DFT results

* Si<sub>4</sub>O<sub>5</sub>N<sub>2</sub>/Si(001) interface, Si dangling bond (backed by three Si, a centre of the Pb family) near the interface, 0.9 Å deep in Si, measured from interface 1: TASK (remark: one site in one model; one charge is only metastable; the same calculation in HSE06 failed its lab check) E<sub>t</sub> − E<sub>v</sub> (+1/0), Si -0.35 eV
* an N vacancy near the interface of Si3N4 on Si(001), 2.4 Å into the amorphous Si3N4 from interface 1, at a site bonded to 3 Si: TASK (remark: one site in one model; one charge is only metastable; includes a wider rearrangement of the stack; not converged with the cell's size; the same calculation in HSE06 missed its lab check) E<sub>t</sub> − E<sub>v</sub> (+1/0), Si 1.16 eV
* near-interface Si DB (three O back bonds) in nitrided SiO<sub>2</sub> on Si(110), 6.1 Å into the a-SiO<sub>2</sub> from interface 1: HISS (remark: one site in one model; the same calculation in HSE06 missed its lab check) E<sub>t</sub> − E<sub>v</sub> (+1/0), Si 0.59 eV
* undercoordinated Si atom with three Si neighbours near the interface of an Al-doped HfO<sub>2</sub>/SiO<sub>2</sub> stack on Si(001), in the silicon, 0.7 Å away from interface 1 with SiO<sub>2</sub>, top (001) face: r2SCAN meta-GGA (remark: one site in one model; one charge is only metastable; the same calculation in HSE06 failed its lab check) E<sub>t</sub> − E<sub>v</sub> (+1/0), Si -0.16 eV
* O vacancy near the interfaces of Hf<sub>0.5</sub>Zr<sub>0.5</sub>O<sub>2</sub> over SiO<sub>2</sub> on Si(001), 2.3 Å into the amorphous SiO2 from interface 3, the second interface of SiO2 with Hf0.5Zr0.5O2, at a site bonded to 2 Si: r2SCAN meta-GGA (remark: one site in one model; a metastable level in HSE06; includes a wider rearrangement of the stack; not converged with the cell's size; the same calculation in HSE06 missed its lab check) E<sub>t</sub> − E<sub>v</sub> (+2/+1), Si 0.45 eV
* a Si vacancy near the interface of HfO2 on Si(001), 4.6 Å into the Si from interface 1, the upper (001) face of Si against HfO2, at a site bonded to 4 Si: HSE06 hybrid DFT (remark: one site in one model; one charge is only metastable; the defect moves or rebonds away from this site; not converged with the cell's size; this method missed its lab check) E<sub>t</sub> − E<sub>v</sub> (-1/-2), Si 1.22 eV, E<sub>CBM</sub>(Si) − ε(-1/-2) -0.09 eV, thermodynamic transition level ε(-1/-2) relative to the valence band maximum of amorphous HfO<sub>2</sub> 3.44 eV, conduction band minimum of amorphous HfO<sub>2</sub> minus the (-1/-2) charge transition level 2.11 eV
* interstitial H near the Al<sub>2</sub>O<sub>3</sub>/Si(001) interface, 0.2 Å into the Si from interface 2, the lower (001) face of Si against Al2O3, bonded to 1 O at charge +1, bonded to 1 Si at charge -1: HISS (remark: one site in one model; a metastable level in HSE06; the same calculation in HSE06 missed its lab check) E<sub>t</sub> − E<sub>v</sub> (0/-1), Si 0.21 eV
* interstitial H near the Si<sub>2</sub>N<sub>2</sub>O/Si(001) interface, d = 4.5 Å from interface 2 into a-Si<sub>2</sub>N<sub>2</sub>O, bonding: 1 N (q = +1), 2 Si (q = -1): TASK (remark: one site in one model; one charge is only metastable; its depth differs with its charge; the same calculation in HSE06 missed its lab check) E<sub>t</sub> − E<sub>v</sub> (+1/0), Si 3.93 eV, E<sub>t</sub> − E<sub>v</sub> (+1/-1), Si 1.64 eV
* a Si dangling bond (backed by two Si and one O) near the interface of ZrO2/SiO2 on Si(001), 0.5 Å into the Si from interface 4, the lower (001) face of Si against SiO2: HSE06 hybrid DFT (remark: one site in one model; this method failed its lab check) E<sub>t</sub> − E<sub>v</sub> (0/-1), Si 1.10 eV, E<sub>CBM</sub>(Si) − ε(0/-1) 0.03 eV, thermodynamic transition level ε(0/-1) relative to the valence band maximum of amorphous ZrO<sub>2</sub> 4.39 eV, conduction band minimum of amorphous ZrO<sub>2</sub> minus the (0/-1) charge transition level 0.67 eV, thermodynamic transition level ε(0/-1) relative to the valence band maximum of amorphous SiO<sub>2</sub> 4.86 eV, conduction band minimum of amorphous SiO<sub>2</sub> minus the (0/-1) charge transition level 2.61 eV